Calculated properties

- oxygen interstitial in low-density a-InGaZnO₄ with a density of 4.75 g cm⁻³, at a site where it rests at charge 0 as a peroxide ion, with O bonded to Ga at 1.91 Å, In at 2.21 Å, and O bonded to Zn at 2.06 Å, In at 2.22 Å, Fermi level at the conduction band minimum, against ½O2: r2SCAN (remark: a learned potential made the glass; not checked against measurements, and a related check on crystals missed; one site in one model) formation energy (charge 0) 0.71 eV, formation energy (charge -2) -1.29 eV